Formula	System	Method	Remark	Result
amorphous HfO$_2$ with 6.7 OH/nm²	reaction O-H* + HfCl4 → O-HfCl3* + HCl at a full inhibitor layer of acetylacetone (enol) (bound by Hacac + OH* → C5H7O2* + H2O; 3.3 per nm²), lateral cell area 1.19 nm², under 10 Pa of gas	transition-state theory on r²SCAN+rVV10	not checked against measurements; from a constrained structure, not a true saddle; one patch of a glass that a learned potential made; the inhibitors move aside, over an unknown barrier; the top may be a constrained point on the way into the layer; with estimated vibrations	common logarithm of the net per-site reaction rate in s⁻¹ at 150 °C, competition from other reactions ignored -1.7; common logarithm of the net per-site reaction rate in s⁻¹ at 250 °C, competition from other reactions ignored -1.6; common logarithm of the net per-site reaction rate in s⁻¹ at 350 °C, competition from other reactions ignored -1.5
clean Cu(111)	reaction SiC4H11* → C4H9* + SiH* + H* at a full inhibitor layer of butylsilane (bound by SiH3(nBu) → SiC4H11* + ½ H2; 6.1 per nm²), 1.48 nm² surface unit cell	optB88-vdW//r²SCAN+rVV10	r2SCAN+rVV10 missed its lab check on layers' densities and losses; other bonds change too; the products may lie far above their lowest places	E$_{rxn}$, adsorbed final state 1.67 eV
amorphous SiO2 with 4.1 OH per nm²	reaction O-H* + Ru(EtCp)2 → O-Ru(EtCp)* + EtCpH (Ru(EtCp)2 = bis(ethylcyclopentadienyl)ruthenium) at a full inhibitor layer of phenol (bound by phenol + OH* → C6H5O* + H2O; 4.1 per nm²), less one molecule per cell,, 1.45 nm² cell	rev-vdW-DF2//r²SCAN+rVV10	not checked against measurements; from a constrained structure, not a true saddle; one patch of a glass that a learned potential made; the slab has a lower form	transition-state energy relative to the separated reactants 5.28 eV; barrier height measured from the adsorbed state 6.06 eV
non-crystalline Si$_3$N$_4$ with 4.3 surface NH$_2$ and 4.3 surface NH per square nanometer	reaction [C5H7O2]* + Ru(C6H6)(chd) → [C5H7O2]Ru(C6H6)* + chd (Ru(C6H6)(chd) = (benzene)(1,3-cyclohexadiene)ruthenium) at a full inhibitor layer of acetylacetone (enol) (bound by Hacac + NH2* → C5H7O2* + NH3; 3.4 per nm²), lateral cell area 1.16 nm², under 10 Pa of gas	transition-state theory on optB88-vdW//r²SCAN+rVV10	not checked against measurements; from a constrained structure, not a true saddle; its edge-sharing tetrahedra may be unusually reactive; one patch of a glass that a learned potential made; the products lie above the transition state; the slab has a lower form; with estimated vibrations	log10 of the reactive sticking probability at 250 °C -24.6
clean Ru(0001)	reaction CoCp2 → C10H9Co* + H* (by C-H scission; CoCp2 = bis(cyclopentadienyl)cobalt) at a full inhibitor layer of bis(dimethylamino)dimethylsilane (bound by SiMe2(NMe2)2 → SiC6H17N2* + ½ H2; 1.9 per nm²), lateral cell area 1.57 nm², under 10 Pa of gas	transition-state theory on optB88-vdW//r²SCAN+rVV10	not checked against measurements; assumes that the H is carried off; the inhibitors move aside, over an unknown barrier; with estimated vibrations	common logarithm of the net per-site reaction rate in s⁻¹ at 150 °C, competition from other reactions ignored -4.9; common logarithm of the net per-site reaction rate in s⁻¹ at 250 °C, competition from other reactions ignored -4.1; common logarithm of the net per-site reaction rate in s⁻¹ at 350 °C, competition from other reactions ignored -3.5
clean W(110)	reaction Hf(NMe2)4 → C8H23HfN4* + H* (by C-H scission; Hf(NMe2)4 = tetrakis(dimethylamido)hafnium) at a full inhibitor layer of (3-aminopropyl)triethoxysilane (bound by APTES → SiC7H18NO2* + C2H5O*; 1.3 per nm²), lateral cell area 1.48 nm², under 10 Pa of gas	transition-state theory on rev-vdW-DF2//r²SCAN+rVV10	not checked against measurements; its electronic state is in doubt; the reference layer relaxed to a lower form; with estimated vibrations	log10 of the rate constant from the adsorbed state in s⁻¹ at 250 °C -8.3
hydrogen-passivated Si$_{0.5}$Ge$_{0.5}$(100)-(2×1) surface with a single H on every dimer atom	reaction Si-H* + SiH3Cl → Si-Cl* + SiH4, 1.22 nm² surface unit cell	r²SCAN+rVV10	one random arrangement of the alloy	d(Si–Cl) of the new bond in the product 2.08 Å
hydroxylated m-ZrO$_2$($\bar{1}$11), bridging OH coverage 4.5 nm⁻²	reaction O-H* + MoO2(acac)2 → O-MoO(OH)(acac)2* (MoO2(acac)2 = bis(acetylacetonato)dioxomolybdenum), 1.33 nm² surface unit cell	ωB97M-V//r²SCAN+rVV10	not checked against measurements; other bonds change too	ΔE$_{rxn}$ (separated reactants → adsorbed products, surface annealed) -1.98 eV
wz-CoO(0001) with 5.7 bridging OH nm⁻², as a model of the native oxide on cobalt	reaction O-[C3H9Si]* + Ru(EtCp)2 → O-Ru(EtCp)* + [C3H9Si]EtCp (Ru(EtCp)2 = bis(ethylcyclopentadienyl)ruthenium) at a full inhibitor layer of (dimethylamino)trimethylsilane (bound by SiMe3(NMe2) + H* → SiC3H9* + C2H7N; 2.8 per nm²), less one molecule per cell,, lateral cell area 1.40 nm², under 10 Pa of gas	transition-state theory on optB88-vdW//r²SCAN+rVV10	not checked against measurements; a higher saddle may lie on the way; from a constrained structure, not a true saddle; this method nearly closes the oxide's gap; with estimated vibrations	common logarithm of the net per-site reaction rate in s⁻¹ at 150 °C, competition from other reactions ignored -34.0; common logarithm of the net per-site reaction rate in s⁻¹ at 250 °C, competition from other reactions ignored -27.8; common logarithm of the net per-site reaction rate in s⁻¹ at 350 °C, competition from other reactions ignored -23.6
clean (100) surface of TiN	Mo(CO)6 adsorbed on a full inhibitor layer of 1-hexyne (bound by BuCCH → C6H9* + ½ H2; 5.6 per nm²), less one molecule per cell,, lateral cell area 1.78 nm², under 10 Pa of gas	transition-state theory on optB88-vdW//r²SCAN+rVV10	not checked against measurements; with estimated vibrations	log10 of the fractional coverage of physisorbed or chemisorbed intact molecules in equilibrium with the gas at 250 °C, not counting reactions -5.8
amorphous Al$_2$O$_3$ with 7.2 OH/nm²	MoCl5 adsorbed on a full inhibitor layer of trimethoxy(phenyl)silane (bound by SiPh(OMe)3 + H* → SiC8H11O2* + CH4O; 1.8 per nm²), 1.11 nm² surface unit cell	r²SCAN+rVV10	one patch of a glass that a learned potential made; the slab has a lower form	shortest Cl–H distance between the molecule and the surface (Cl in the molecule, H in the surface) 2.54 Å; shortest Mo–O distance between the molecule and an inhibitor (Mo in the molecule, O in the inhibitor) 2.26 Å; precursor Mo height above the top non-hydrogen atom of the undisturbed layer 0.4 Å; net Bader charge of the adsorbed molecule -0.13 e
clean Co(0001)	reaction [C3H9O3Si]* + HfCl4 → Cl* + [C3H9O3Si]HfCl3* at a full inhibitor layer of trimethoxy(propyl)silane (bound by Si(nPr)(OMe)3 → SiC6H15O3* + ½ H2; 1.4 per nm²), less one molecule per cell,, lateral cell area 1.47 nm², under 10 Pa of gas	transition-state theory on optB88-vdW//r²SCAN+rVV10	not checked against measurements; a higher saddle may lie on the way; from a constrained structure, not a true saddle; with estimated vibrations	common logarithm of the net per-site reaction rate in s⁻¹ at 150 °C, competition from other reactions ignored 4.1; common logarithm of the net per-site reaction rate in s⁻¹ at 250 °C, competition from other reactions ignored 3.9; common logarithm of the net per-site reaction rate in s⁻¹ at 350 °C, competition from other reactions ignored 3.7
clean Rh(111)	reaction [C4H9S]* + HfCl4 → Cl* + [C4H9S]HfCl3 at a full inhibitor layer of butanethiol (bound by BuSH → C4H9S* + ½ H2; 7.0 per nm²), less one molecule per cell,, lateral cell area 0.99 nm², under 10 Pa of gas	transition-state theory on r²SCAN+rVV10	not checked against measurements; a higher saddle may lie on the way; from a constrained structure, not a true saddle; r2SCAN+rVV10's magnetism here may be an artefact; the reference layer relaxed to a lower form; with estimated vibrations	Arrhenius E$_a$ of the reaction from the adsorbed state at 250 °C 2.61 eV; log10 A (s⁻¹), reaction from the adsorbed state, 250 °C 12.1; log10 of the rate constant from the adsorbed state in s⁻¹ at 250 °C -13.0; log10 of the reactive sticking probability at 250 °C -27.0
amorphous-like RuO$_2$ layer on Ru(0001) with 3.8 surface OH per nm² (modelling Ru's native oxide)	tetrakis(dimethylamido)hafnium adsorbed on a full inhibitor layer of 3-hexyne (bound by hexyne → C6H10*; 0.6 per nm²), 1.57 nm² surface unit cell	r²SCAN+rVV10	one patch of a glass that a learned potential made	shortest Hf–O distance between the molecule and the surface (Hf in the molecule, O in the surface) 2.20 Å; shortest N–Ru distance between the molecule and the surface (N in the molecule, Ru in the surface) 2.09 Å; precursor Hf height above the top non-hydrogen atom of the undisturbed layer -1.0 Å; net Bader charge of the adsorbed molecule 0.69 e
amorphous WO3 with 4.1 OH per nm² (a model of tungsten's native oxide), carrying the product of O-H* + Ru(EtCp)(NC4H4) → O-Ru(EtCp)* + pyrrole	reaction Ru(EtCp)* + H2 → RuH* + EtCpH, lateral cell area 1.46 nm², under 10 Pa of gas	transition-state theory on rev-vdW-DF2//r²SCAN+rVV10	not checked against measurements; a lower path may exist; one patch of a glass that a learned potential made; the reference surface relaxed to a lower form; with estimated vibrations	log k$_b$ (base 10, backward reaction, s⁻¹) at 250 °C 7.6
clean (100) surface of TiC	reaction RuO4 → RuO3* + O*, 1.21 nm² surface unit cell	RPBE//r²SCAN+rVV10	r2SCAN+rVV10 missed its lab check on barriers; a structure isn't fully relaxed; its electronic state is in doubt	barrier height measured from the adsorbed state 1.10 eV; transition-state energy relative to the separated reactants -0.99 eV
Mo(110) + (2×1)-O(3-fold hollow) at θ = 1/2	reaction [C6H6N]* + HfCl4 → Cl* + [C6H6N]HfCl3* at a full inhibitor layer of aniline (bound by aniline → C6H6N* + ½ H2; 3.9 per nm²), less one molecule per cell,, 1.82 nm² surface unit cell	rev-vdW-DF2//r²SCAN+rVV10	not checked against measurements; the top may be a constrained point on the way into the layer	transition-state energy relative to the separated reactants 0.19 eV
AlN(0001), with NH2 on three in four of the top Al atoms and NH3 on the rest, carrying the product of Mo(MeCp)(CO)2(NO) → Mo(MeCp)(CO)(NO)* + CO	reaction Mo(MeCp)(CO)(NO)* + H2 → MoH(CO)(NO)* + MeCpH, lateral cell area 1.00 nm², under 10 Pa of gas	transition-state theory on rev-vdW-DF2//r²SCAN+rVV10	not checked against measurements; other bonds change too; the adsorbed and transition states count from slightly different forms of the surface; the polar slab has an unscreened field; the reference surface relaxed to a lower form	common logarithm of the net per-site reaction rate in s⁻¹ at 150 °C, competition from other reactions ignored -13.8; common logarithm of the net per-site reaction rate in s⁻¹ at 250 °C, competition from other reactions ignored -10.5; common logarithm of the net per-site reaction rate in s⁻¹ at 350 °C, competition from other reactions ignored -8.3; common logarithm of the net per-site reaction rate in s⁻¹ at 450 °C, competition from other reactions ignored -6.7
Si(110) surface with each topmost Si atom capped by one hydrogen atom	reaction Si-H* + Si3H8 → Si-SiH3* + SiH3(SiH3), 1.25 nm² surface unit cell	rev-vdW-DF2//r²SCAN+rVV10	not checked against measurements	ΔE$_r$ for forming the adsorbed products from the non-interacting reactants -0.36 eV; net reaction energy with reactants and products at infinite separation -0.16 eV; energy of desorption of the volatile product 0.20 eV
clean Ru(0001) vs. amorphous SiO$_2$ with 4.1 OH/nm²	initial uptake of bis(1-dimethylamino-2-propoxo)copper with no inhibitor, precursor pressure of 10 Pa	transition-state theory on rev-vdW-DF2//r²SCAN+rVV10 (no better than guessing on published processes)	this method missed its lab check on sticking probabilities; first steps on ideal surfaces, not a film's selectivity; one patch of a glass that a learned potential made; the slab has a lower form; this approach missed its lab check on selectivity; uptake on Ru(0001) may be too high	base-10 logarithm of the uptake rate on Ru(0001) relative to SiO$_2$ at 150 °C 0.0; base-10 logarithm of the uptake rate on Ru(0001) relative to SiO$_2$ at 250 °C 0.0; base-10 logarithm of the uptake rate on Ru(0001) relative to SiO$_2$ at 350 °C 0.0